DFT results

DFT-r2SCAN gives Sr5N2Se2 (space group C2/m, no. 12) an average distance from Se to its 7 nearest neighbors of 3.163 Å.